Computed values

Q: What does a mean-field microkinetic model on r²SCAN+rVV10//rev-vdW-DF2 (worse than guessing on published processes) give for thermal ALD of Cu on Cu(111) from [Cu(Me-amd)]2, then chd (doses: 10 Pa for 2 s then 100 Pa for 10 s, with 5 s purges, Me-amd: N,N'-dimethylacetamidinate, chd: 1,3-cyclohexadiene) (remark: this model missed its lab check; the precursor already loosens a ligand as it lands; the model has no sink for the precursor's carbon, so any that stays limits growth; unlimited, CVD-like growth from an endless supply of gas)?
A: The net growth per cycle (GPC) of Cu at 100 °C is 4.7 atoms/nm², the net growth per cycle (GPC) of Cu at 200 °C is 700 atoms/nm² and the net growth per cycle (GPC) of Cu at 300 °C is 40000 atoms/nm².